(111)-oriented IrInSn surface in F-43m, cubic | r²SCAN | ΔE_ads(CH3) with the XC functional of this run 0.72 eV